Simulation summary

## bare Cu(111), ordered monolayer of the amine C6H7N (R-NH2 → RNH2*, R = phenyl), 3.64 molecules per nm², 1 per cell
rev-vdW-DF2 results
remark: this kind of calculation missed its lab check
monolayer thickness (from the uncoated surface's top atom to the molecules', not counting H): 5.4 Å